First-principles data

r2SCAN meta-GGA gives orthorhombic LaCo2Al10 in Cmcm, No. 63 a reflectance (λ = 450 nm) of 59 %, a reflectance (λ = 550 nm) of 61 %, a reflectance (λ = 633 nm) of 62 % and a reflectance (λ = 650 nm) of 62 %.